DFT results

When monoclinic NaAgFe2S4 (space group P2_1, monoclinic) is calculated with r2SCAN meta-GGA, the bulk modulus is 33 GPa.
We ran r2SCAN+rVV10 on tetragonal CdZnGe2As4 (space group I-42m, tetragonal) and found that its bulk modulus is 67 GPa.
We ran r2SCAN meta-GGA on TiFeBe4 (space group P-6m2) and found that its bulk modulus is 127 GPa.
When monoclinic Ti3SiO8 (space group P2_1/m, monoclinic) is calculated with r2SCAN+U, the bulk modulus is 160 GPa.
When orthorhombic MnPt2B (space group Cmcm, orthorhombic) is calculated with r2SCAN meta-GGA, the bulk modulus is 188 GPa.
When cubic TiNb3N4 (space group Pm-3m, cubic) is calculated with r2SCAN meta-GGA, the bulk modulus is 319 GPa.
We ran r2SCAN+U on tetragonal Sr2LaYFe2Al2O11 (space group P4/mmm, tetragonal) and found that its bulk modulus is 165 GPa.
We ran r2SCAN meta-GGA on Mn2B (space group P6222) and found that its bulk modulus is 218 GPa.